Within DFT-r2SCAN, AgIrMoW (Pmm2) is found to have a D(E) averaged from about 0.2 eV below to about 0.2 eV above EF of 0.652 states/eV per atom, an average Fermi velocity of 4.100 10⁵ m/s, a G_VRH of 117.3 GPa, a polycrystalline Young's modulus (Hill) of 307.4 GPa, an intraband plasma frequency ωp (isotropic average) of 4.815 eV and a direction-averaged resistivity scaling figure of merit (ρ0λ) of 10.07 10⁻¹⁶ Ω m².

Within DFT-PBEsol, CoPtO2 delafossite is found to have a D(E) averaged from about 0.2 eV below to about 0.2 eV above EF of 0.200 states/eV per atom and an average Fermi velocity of 5.745 10⁵ m/s.

ZrHf2CN2 (P3m1) was studied in PW91, where its D(E) averaged from about 0.2 eV below to about 0.2 eV above EF equals 0.272 states/eV per atom.

titanium(II) selenide (P-6m2) was studied in DFT-PBE (remark: doubtful), where its D(E) averaged from about 0.2 eV below to about 0.2 eV above EF equals 0.236 states/eV per atom.

Within DFT-PBEsol, AlGa2Zr (Fm-3m) (constrained to the ZrCu2Al lattice) is found to have a D(E) averaged from about 0.2 eV below to about 0.2 eV above EF of 0.857 states/eV per atom, an average Fermi velocity of 4.680 10⁵ m/s, a stiffness matrix element C11 of 84.54 GPa, a stiffness matrix element C12 of 236.3 GPa, a stiffness matrix element C44 of -61.69 GPa and an intraband plasma frequency ωp (isotropic average) of 6.658 eV.

Within DFT-PBEsol, Zr3TiN4 (Cmmm) is found to have a D(E) averaged from about 0.2 eV below to about 0.2 eV above EF of 0.386 states/eV per atom.

TiWMoAl (F-43m) was studied in DFT (LDA), where its D(E) averaged from about 0.2 eV below to about 0.2 eV above EF equals 0.998 states/eV per atom and its average Fermi velocity equals 2.609 10⁵ m/s.

Al3Rh (Pm-3m) was studied in DFT-r2SCAN, where its D(E) averaged from about 0.2 eV below to about 0.2 eV above EF equals 0.278 states/eV per atom and its average Fermi velocity equals 6.840 10⁵ m/s.

rock-salt NbC (Fm-3m) (-0.75% uniaxial strain along [001]) was studied in DFT (LDA), where its D(E) averaged from about 0.2 eV below to about 0.2 eV above EF equals 0.356 states/eV per atom, its average Fermi velocity equals 8.269 10⁵ m/s, its intraband plasma frequency ωp (isotropic average) equals 7.660 eV, its basal-plane Drude plasma energy ħω_p equals 7.636 eV, its c-axis Drude plasma frequency equals 7.708 eV and its direction-averaged resistivity scaling figure of merit (ρ0λ) equals 6.996 10⁻¹⁶ Ω m².

Within vdW-DF, D022 tantalum trialuminide is found to have a D(E) averaged from about 0.2 eV below to about 0.2 eV above EF of 0.160 states/eV per atom and an average Fermi velocity of 3.312 10⁵ m/s.

zincblende Sn0.5Ge0.5 (+3% biaxial strain in (001), no Poisson relaxation) was studied in DFT-r2SCAN, where its D(E) averaged from about 0.2 eV below to about 0.2 eV above EF equals 0.032 states/eV per atom, its strain-induced change in total energy equals 18.11 meV/atom and its average in-plane normal stress (+ tensile, − compressive) equals 3.253 GPa.

Within DFT-PBEsol, WSi3C4 (P3m1) is found to have a D(E) averaged from about 0.2 eV below to about 0.2 eV above EF of 0.226 states/eV per atom, a G_VRH of 147.1 GPa, a polycrystalline Young's modulus (Hill) of 363.9 GPa, a stiffness matrix element C11 of 460.1 GPa, a stiffness matrix element C12 of 132.7 GPa and a stiffness matrix element C13 of 90.41 GPa.